{"formula": "triclinic C6H16Cu2N2O12", "sg": "#2", "case": "1 GPa", "xc": "rVV10", "calculated smallest direct gap [eV]": 0.451}
{"formula": "Pt5CoAl4", "sg": "P4/mmm", "xc": "DFT-PBEsol", "density of states within about 0.2 eV of the Fermi energy [states/eV per atom]": 0.711, "electron spin polarization in an energy window around EF [%]": -44.87, "largest on-site spin moment [μB]": 1.812}
{"formula": "trigonal InAl5As3Bi3", "sg": "#156", "xc": "MS1", "volume [Å^3/atom]": 28.5}
{"formula": "tetragonal Co2NiTi", "sg": "#123", "xc": "DFT-PBEsol", "bulk modulus B0 [GPa]": 216}
{"formula": "tetragonal AgCsBr2", "sg": "#129", "xc": "HSE12s", "calculated smallest direct gap [eV]": 3.742, "orientationally averaged effective hole mass (harmonic average) [m_e]": 0.911}
{"formula": "N-Nb2O5", "case": "(001) biaxial strain, ε = +1%", "xc": "hybrid DFT (HSE06)", "unit-cell parameter a [Å]": 28.94, "cell parameter along the b axis [Å]": 3.822, "lattice constant c [Å]": 17.66, "crystal density [g/cc]": 4.438, "average distance from each atom to its closest neighbor [Å]": 1.853, "minimum first-shell distance around O [Å]": 1.737, "experiment": "unstrained Nb2O5 (phase not stated): density 4.55 g/cm³"}
{"formula": "ScMnGe", "sg": "I4/mmm", "xc": "DFT (r2SCAN)", "volume [Å^3/atom]": 17.9}
{"formula": "monoclinic CdSn2MgTe4", "sg": "#10", "xc": "DFT-PBEsol", "volume [Å^3/atom]": 28.9}
{"formula": "Bi6S2Se2Te5", "sg": "C2/m", "xc": "HSE06+D3(BJ)", "calculated smallest direct gap [eV]": 0.999}
{"formula": "monoclinic PdPtSi2", "sg": "#11", "case": "(010) biaxial strain, ε = +1.2%", "xc": "DFT (r2SCAN)", "volume [Å^3/atom]": 15.1}
{"formula": "triclinic C4H8N10O8", "sg": "#2", "case": "2 GPa", "xc": "DFT (LDA)", "calculated band gap Eg [eV]": 2.55}
{"formula": "cubic Ga6Ba4O12S", "sg": "#217", "xc": "DFT-PBEsol", "absorption edge at α = 10 μm⁻¹ [eV]": 4.173, "R at 589 nm [%]": 10.12, "optical constant n at 589 nm": 1.933, "extinction coefficient k at 589 nm": 0.000, "optical constant n at 193 nm": 1.949, "extinction coefficient k at 193 nm": 0.472}